formula, case, theory, remark, relative energy ΔE (reference: AbC AcB stacking) [meV per unit cell], interlayer gap Δz between the interfacial atomic planes [angstrom]
an antiparallel bilayer of CdI2-type CaBr2 midway between AbC AcB and AbC BaC stacking, "sites lettered from the bottom, anions in capitals", r2SCAN+rVV10, not checked against measurements, 15.03, 3.306
"ZrS2 under PtSSe (S-Pt-Se from the bottom), AbC BaC-stacked bilayer", "site letters run upward, cations lowercase and anions uppercase, layers constrained to equal in-plane lattice constants", optB86b-vdW, not checked against measurements; sensitive to the choice of valence shells, 8.08, 2.915